| Crystal | Symmetry | Functional | Result |
|---|---|---|---|
| YHfRe$_{3}$Os intermetallic | P6$_{3}$mc | r2SCAN | shear modulus 69 GPa; Young's modulus 189 GPa |
| CsIr2Si2 | I4/mmm | r2SCAN | total magnetic moment per atom 0.00 μB per atom |
| MgIn4ON4 | Pmn21 | r2SCAN+rVV10 | ΔE$_{f}$ -0.63 eV atom⁻¹ |
| Co$_{3}$RuAl$_{4}$ intermetallic | Im-3m | r2SCAN | atomic volume 11.8 Å³/atom |